According to r²SCAN, yttrium scandium oxide (YScO2) [R-3m, #166] has a shear modulus of 57 GPa and a Young's modulus of 149 GPa.
At the r²SCAN level, Mn3Co4Ga intermetallic [I4/mmm, #139] shows a shear modulus of 116 GPa and a Young's modulus of 290 GPa.